formula	space group	functional	result
PdZn₃	Cmcm, #63	SG4	mean atomic volume 13.8 Å^3/atom
PbGe₃O₈	P2/m, #10	r2SCAN meta-GGA	electron effective mass 0.21 mₑ